Simulation summary

HSE06 on r2SCAN geometries run on a-In-Zn-O (cation ratio In:Zn = 5:1), Zn atom (bonded to 4 O; 3.74 Å from the defect) at an O vacancy (charge 0; the missing O was bonded to 3 In; nearest metals In at 1.6 Å, In at 1.9 Å, In at 2.1 Å, In at 3.6 Å and In at 3.6 Å) (remark: such values missed their lab check; a learned potential made the glass) finished: ⁶⁷Zn quadrupolar coupling constant C_Q = -26.3 MHz